Computed values

Calculations on the reaction Rh(C2H4)2(Cp)* → Rh(C2H4)2* + (Cp)* on Rh(211) precovered with 11.2 H per nm² (1.78 nm² cell) with rev-vdW-DF2 (remark: this method missed its lab check on clean surfaces' barriers; an adsorbate's ring lies on the surface, and has nearly left its metal; an adsorbed state may be short-lived; no saddle, as the path falls straight to the products) yield an energy of the proposed path's top above the adsorbed reactant of 0.20 eV.
With r2SCAN+rVV10//rev-vdW-DF2, we obtain for the surface reaction MoCl5_ads → MoCl4_ads + Cl_ads on Mo(321) with 7.2 × 10¹⁴ cm⁻² of preadsorbed Cl (1.11 nm² cell) (remark: the same calculation in rev-vdW-DF2 missed its lab check on clean surfaces' barriers; the layer rearranges into a higher form than its reference, and a lower one may exist; the barrier may be too high, as the path starts above the reactants' lowest state; no saddle was found on the path) an energy of the proposed path's top above the adsorbed reactant of 0.21 eV.
Calculations on AlH(CH3)2* dissociating to AlH(CH3)* + CH3* on Al/Cu-terminated η2 CuAl(001) in the b < c < a axis convention with optB88-vdW//rev-vdW-DF2 (remark: the same calculation in rev-vdW-DF2 missed its lab check; no saddle was found on the path) yield an energy of the proposed path's top above the adsorbed reactant of 0.14 eV and an energy of the proposed path's top relative to the gas-phase reactant of -1.61 eV.